Simulation summary

When ordered Ca$_{3}$Sb$_{1.5}$P$_{0.5}$ in P2$_{1}$/c is calculated with r2SCAN+rVV10, the electron density-of-states effective mass is 0.93 m_e, the N$_{c}$ at 300 K is 2.2e+19 cm^-3, the energy distance from the lowest conduction band to the next is 0.18 eV, the hole effective mass m$_{h}$* is 1.1 m_e, the m$_{h}$* (DOS) is 1.1 m_e and the VB effective density of states at 300 K is 3e+19 cm^-3.
When NaCuPuTe$_{3}$ in Cmcm is calculated with r2SCAN+rVV10, the net spin moment is 0.0 μB/atom.
We ran r2SCAN on Pd$_{3}$Pt$_{4}$Cu in C2/m and found that its Pd 4d partial density of states at the Fermi level per eV per Pd atom is 1.25, its Pt 5d partial density of states at the Fermi level per eV per Pt atom is 1.48 and its Cu 3d partial density of states at the Fermi level per eV per Cu atom is 0.36.
We ran r2SCAN on TiPdCuZn in F$\bar{4}$3m and found that its real part of the dielectric function at 633 nm is -0.31 and its optical dielectric constant (imaginary part, 633 nm) is 15.